Calculated properties

Calculations on W at the Al position in ordered In0.5Al0.5P in #115 with DD-RSH-CAM yield a dNN(W–P) at q = +2 of 2.33 Å, a displacement of W from the lattice site in charge state +2 of 0.01 Å, a dNN(W–P) at q = 0 of 2.37 Å, a displacement of W from the lattice site in charge state 0 of 0.01 Å, a dNN(W–P) at q = -1 of 2.35 Å and a displacement of W from the lattice site in charge state -1 of 0.02 Å.